Calculated properties

Formula, Case, Method, Remark, Result
intrinsic stacking fault on (1 1 1) with displacement vector 1/6[1 1 -2] in fcc Al, -, DFT (r2SCAN), -, excess volume per unit interface area 0.05 Å; closest Al-Al approach 2.82 Å
asymmetric 61.9° grain boundary (1 -5 5)/(-7 -1 1) (Σ17) in CsCl-type IrAl, -, DFT (r2SCAN), -, excess volume per unit interface area 0.56 Å; closest Al-Al approach 2.66 Å; minimum Al-Ir distance 2.42 Å; closest Ir-Ir approach 2.54 Å
"the asymmetric 90.0° tilt grain boundary about [110], (-1 1 0)/(0 0 -1) in fcc Cu", -, DFT (r2SCAN), -, excess volume per unit interface area 0.17 Å; closest Cu-Cu approach 2.38 Å
non-symmetric 80° grain boundary on (1 0 1)_1/(1 -1 0)_2 in NiSi of the MnP type, -, DFT (r2SCAN), -, excess volume per unit interface area 0.14 Å; closest Si-Si approach 2.34 Å; minimum Si-Ni distance 2.19 Å; closest Ni-Ni approach 2.43 Å
asymmetric 93° grain boundary (-1 -1 0)/(4 0 1) in C49 ZrSi2, -, DFT (r2SCAN), -, excess volume per unit interface area 0.34 Å; closest Si-Si approach 2.26 Å; minimum Si-Zr distance 2.63 Å; closest Zr-Zr approach 3.12 Å
the asymmetric 27.8° grain boundary (2 -8 7)/(-10 4 1) (Σ13) in fcc Ir, -, DFT (r2SCAN), -, excess volume per unit interface area 0.32 Å; closest Ir-Ir approach 2.44 Å
asymmetric 46.8° grain boundary (1 -12 8)/(14 -3 2) (Σ19) in CsCl-type NiAl, -, DFT (r2SCAN), -, excess volume per unit interface area 0.37 Å; closest Al-Al approach 2.54 Å; minimum Al-Ni distance 2.30 Å; closest Ni-Ni approach 2.33 Å
"hcp Ru asymmetric GB, 25°, (-2 2 0 5)/(-1 1 0 1)", -, DFT (r2SCAN), -, excess volume per unit interface area 0.19 Å; closest Ru-Ru approach 2.46 Å
"asymmetric tilt GB with tilt axis [110], misorientation angle 34.3° and boundary planes (-6 6 5) and (1 -1 -3) in CsCl-type RuAl", -, DFT (r2SCAN), -, excess volume per unit interface area 0.37 Å; closest Al-Al approach 2.47 Å; minimum Al-Ru distance 2.31 Å; closest Ru-Ru approach 2.36 Å
"C11b WSi2 grain boundary (asymmetric, 83°, planes (1 0 -1)/(-3 3 -2))", -, DFT (r2SCAN), -, excess volume per unit interface area 0.24 Å; closest Si-Si approach 2.34 Å; minimum Si-W distance 2.45 Å; closest W-W approach 3.00 Å
asymmetric 51.7° grain boundary (6 -8 5)/(2 0 -1) (Σ25) in fcc Rh, -, DFT (r2SCAN), -, excess volume per unit interface area 0.31 Å; closest Rh-Rh approach 2.37 Å
asymmetric 81° grain boundary (4 -1 -3)/(2 -1 -15) in D023 Al3Zr, -, DFT (r2SCAN), -, excess volume per unit interface area 0.39 Å; closest Al-Al approach 2.51 Å; minimum Al-Zr distance 2.70 Å; closest Zr-Zr approach 3.09 Å
antiphase boundary on (1 0 0) with displacement vector 1/3[0 0 1] in C11b MoSi2, -, DFT (r2SCAN), -, excess volume per unit interface area 0.10 Å; closest Si-Si approach 2.53 Å; minimum Si-Mo distance 2.49 Å; closest Mo-Mo approach 3.01 Å
asymmetric 48.9° grain boundary (1 -4 0)/(-10 -2 7) (Σ51) in bcc Mo, -, DFT (r2SCAN), -, excess volume per unit interface area 0.25 Å; closest Mo-Mo approach 2.43 Å
the asymmetric 51.7° grain boundary (6 -8 5)/(2 0 -1) (Σ25) in fluorite CoSi2, -, DFT (r2SCAN), may depend on the cell's size, excess volume per unit interface area 0.16 Å; closest Si-Si approach 2.30 Å; minimum Si-Co distance 2.16 Å; closest Co-Co approach 2.49 Å
non-symmetric 94° grain boundary on (-1 -2 1)_1/(-3 -2 5)_2 in TiSi of the FeB type, -, DFT (r2SCAN), -, excess volume per unit interface area 0.21 Å; closest Si-Si approach 2.28 Å; minimum Si-Ti distance 2.36 Å; closest Ti-Ti approach 2.75 Å
non-symmetric 103° grain boundary on (2 -1 2)_1/(1 3 -4)_2 in RhSi of the MnP type, -, DFT (r2SCAN), -, excess volume per unit interface area 0.11 Å; closest Si-Si approach 2.42 Å; minimum Si-Rh distance 2.30 Å; closest Rh-Rh approach 2.73 Å
asymmetric 27.8° grain boundary (2 -8 7)/(-10 4 1) (Σ13) in L12 Al3Li, -, DFT (r2SCAN), -, excess volume per unit interface area 0.36 Å; closest Li-Li approach 2.64 Å; minimum Li-Al distance 2.56 Å; closest Al-Al approach 2.61 Å
the asymmetric 61.9° grain boundary (1 -5 5)/(-7 -1 1) (Σ17) in A15 Mo3Al, -, DFT (r2SCAN), may depend on the cell's size, excess volume per unit interface area 0.20 Å; closest Al-Al approach 2.52 Å; minimum Al-Mo distance 2.49 Å; closest Mo-Mo approach 2.39 Å
the asymmetric 43.1° grain boundary (3 -15 5)/(13 -9 3) (Σ37) in L12 Al3Sc, -, DFT (r2SCAN), -, excess volume per unit interface area 0.51 Å; closest Al-Al approach 2.46 Å; minimum Al-Sc distance 2.70 Å; closest Sc-Sc approach 3.17 Å
the asymmetric 33.6° grain boundary (-2 -13 5)/(-3 -3 2) (Σ33) in fcc Au, -, DFT (r2SCAN), -, excess volume per unit interface area 0.42 Å; closest Au-Au approach 2.68 Å
asymmetric 68° grain boundary (6 1 -13)/(-6 5 -7) in D022 Al3Ti, -, DFT (r2SCAN), -, excess volume per unit interface area 0.34 Å; closest Al-Al approach 2.46 Å; minimum Al-Ti distance 2.57 Å; closest Ti-Ti approach 2.85 Å
asymmetric 48.2° grain boundary (5 -7 1)/(-1 -1 1) (Σ15) in fluorite PtAl2, -, DFT (r2SCAN), -, excess volume per unit interface area -0.12 Å; closest Al-Al approach 2.60 Å; minimum Al-Pt distance 2.44 Å; closest Pt-Pt approach 2.94 Å
asymmetric 35.4° grain boundary (1 -4 1)/(-11 -4 5) (Σ27) in bcc W, -, DFT (r2SCAN), -, excess volume per unit interface area 0.29 Å; closest W-W approach 2.55 Å
asymmetric 52.2° grain boundary (5 -11 3)/(-5 -9 7) (Σ31) in fluorite NiSi2, -, DFT (r2SCAN), -, excess volume per unit interface area 0.34 Å; closest Si-Si approach 2.30 Å; minimum Si-Ni distance 2.17 Å; closest Ni-Ni approach 2.43 Å
asymmetric 88° grain boundary (0 -1 1)/(2 3 -1) in δ-Ni2Si, -, DFT (r2SCAN), -, excess volume per unit interface area 0.10 Å; closest Si-Si approach 2.47 Å; minimum Si-Ni distance 2.22 Å; closest Ni-Ni approach 2.41 Å
Al-rich antiphase boundary on (1 0 0) with displacement vector 1/2[1 -1 0] in L12 Al3Lu, -, DFT (r2SCAN), -, excess volume per area (against the perfect crystal with as many atoms) -0.05 Å; closest Al-Al approach 2.82 Å; minimum Al-Lu distance 2.94 Å; closest Lu-Lu approach 4.16 Å
the asymmetric 61.9° grain boundary (1 -5 5)/(-7 -1 1) (Σ17) in fluorite AuAl2, -, DFT (r2SCAN), -, excess volume per unit interface area 0.09 Å; closest Al-Al approach 2.70 Å; minimum Al-Au distance 2.52 Å; closest Au-Au approach 2.81 Å
"planar fault in OsAl (CsCl prototype, starting configuration 1/2[1 -1 1](1 1 0) APB, resulting shift ≈ [0.65 -0.65 0.5])", -, DFT (r2SCAN), it slid to another displacement vector as it relaxed, excess volume per unit interface area 0.17 Å; closest Al-Al approach 2.89 Å; minimum Al-Os distance 2.54 Å; closest Os-Os approach 2.64 Å
asymmetric GB with boundary planes (-1 0 -5) and (1 0 2) and misorientation angle 22° in C54-structured TiSi2, axes chosen with a < b < c, DFT (r2SCAN), -, excess volume per unit interface area 0.18 Å; closest Si-Si approach 2.29 Å; minimum Si-Ti distance 2.40 Å; closest Ti-Ti approach 2.85 Å